First-principles data

According to scalar-relativistic r2SCAN, a two-atom system of uncharged Y and Xe in free space (lowest-lying state found, unrestricted orbitals) has a number of unpaired electrons (n_α − n_β) at r = 0.35 Å of 3, a number of unpaired electrons (n_α − n_β) at r = 0.4 Å of 1, a number of unpaired electrons (n_α − n_β) at r = 0.45 Å of 1, a number of unpaired electrons (n_α − n_β) at r = 0.5 Å of 3, a number of unpaired electrons (n_α − n_β) at r = 0.6 Å of 1 and a number of unpaired electrons (n_α − n_β) at r = 0.7 Å of 1.
At the scalar-relativistic r2SCAN level, a two-atom system of uncharged Ar and Mn in free space (lowest-lying state found, unrestricted orbitals) shows a number of unpaired electrons (n_α − n_β) at r = 3 Å of 5, a number of unpaired electrons (n_α − n_β) at r = 3.25 Å of 5 and a number of unpaired electrons (n_α − n_β) at r = 3.5 Å of 5.
According to scalar-relativistic r2SCAN, a two-atom system of uncharged V and Cd in free space (lowest-lying state found, unrestricted orbitals) has a number of unpaired electrons (n_α − n_β) at r = 2.2 Å of 5, a number of unpaired electrons (n_α − n_β) at r = 2.4 Å of 5 and a number of unpaired electrons (n_α − n_β) at r = 2.6 Å of 5.
According to scalar-relativistic LDA, a two-atom system of uncharged Cr and Hg in free space (lowest-lying state found, unrestricted orbitals) (remark: unlike r2SCAN's) has a number of unpaired electrons (n_α − n_β) at r = 1.2 Å of 2, a number of unpaired electrons (n_α − n_β) at r = 1.3 Å of 4 and a number of unpaired electrons (n_α − n_β) at r = 1.5 Å of 4.
According to scalar-relativistic LDA, an isolated pair of neutral Y and Ba atoms (lowest electronic state found, spin-unrestricted) (remark: unlike r2SCAN's) has a number of unpaired electrons (n_α − n_β) at r = 0.7 Å of 1, a number of unpaired electrons (n_α − n_β) at r = 1.5 Å of 3, a number of unpaired electrons (n_α − n_β) at r = 2.2 Å of 1 and a number of unpaired electrons (n_α − n_β) at r = 2.4 Å of 1.
According to scalar-relativistic r2SCAN, a single gas-phase pair of neutral Rh atoms (lowest-lying state found, unrestricted orbitals) has a number of unpaired electrons (n_α − n_β) at r = 0.35 Å of 4, a number of unpaired electrons (n_α − n_β) at r = 0.4 Å of 2, a number of unpaired electrons (n_α − n_β) at r = 0.45 Å of 2, a number of unpaired electrons (n_α − n_β) at r = 0.5 Å of 4, a number of unpaired electrons (n_α − n_β) at r = 0.7 Å of 2 and a number of unpaired electrons (n_α − n_β) at r = 0.8 Å of 2.
At the scalar-relativistic r2SCAN level, a two-atom system of uncharged Be and Kr in free space (lowest-lying state found, unrestricted orbitals) shows a number of unpaired electrons (n_α − n_β) at r = 2.4 Å of 0.00, a number of unpaired electrons (n_α − n_β) at r = 2.6 Å of 0.00, a number of unpaired electrons (n_α − n_β) at r = 2.8 Å of 0.00, a number of unpaired electrons (n_α − n_β) at r = 3 Å of 0.00, a number of unpaired electrons (n_α − n_β) at r = 3.25 Å of 0.00 and a number of unpaired electrons (n_α − n_β) at r = 3.5 Å of 0.00.
At the scalar-relativistic r2SCAN level, a two-atom system of uncharged Al and Ca in free space (lowest-lying state found, unrestricted orbitals) shows a number of unpaired electrons (n_α − n_β) at r = 1.6 Å of 1, a number of unpaired electrons (n_α − n_β) at r = 1.8 Å of 3, a number of unpaired electrons (n_α − n_β) at r = 2 Å of 3, a number of unpaired electrons (n_α − n_β) at r = 2.2 Å of 3, a number of unpaired electrons (n_α − n_β) at r = 2.4 Å of 3 and a number of unpaired electrons (n_α − n_β) at r = 2.6 Å of 3.
At the scalar-relativistic r2SCAN level, an isolated pair of neutral Cd and Ba atoms (lowest electronic state found, spin-unrestricted) (remark: spin-contaminated, so the true ground state's may differ) shows a number of unpaired electrons (n_α − n_β) at r = 0.6 Å of 0.00 and a number of unpaired electrons (n_α − n_β) at r = 3.5 Å of 0.00.
According to scalar-relativistic r2SCAN, a two-atom system of uncharged C and Ne in free space (lowest-lying state found, unrestricted orbitals) has a number of unpaired electrons (n_α − n_β) at r = 2.4 Å of 2.
According to scalar-relativistic ωB97M-V, an isolated pair of neutral Ca and Hf atoms (lowest electronic state found, spin-unrestricted) (remark: unlike r2SCAN's) has a number of unpaired electrons (n_α − n_β) at r = 1.1 Å of 4, a number of unpaired electrons (n_α − n_β) at r = 1.8 Å of 0.00, a number of unpaired electrons (n_α − n_β) at r = 2 Å of 0.00 and a number of unpaired electrons (n_α − n_β) at r = 2.2 Å of 0.00.
According to scalar-relativistic r2SCAN, a two-atom system of uncharged B and W in free space (lowest-lying state found, unrestricted orbitals) has a number of unpaired electrons (n_α − n_β) at r = 0.15 Å of 1, a number of unpaired electrons (n_α − n_β) at r = 0.2 Å of 1, a number of unpaired electrons (n_α − n_β) at r = 0.25 Å of 1, a number of unpaired electrons (n_α − n_β) at r = 0.3 Å of 1, a number of unpaired electrons (n_α − n_β) at r = 0.35 Å of 1 and a number of unpaired electrons (n_α − n_β) at r = 0.4 Å of 1.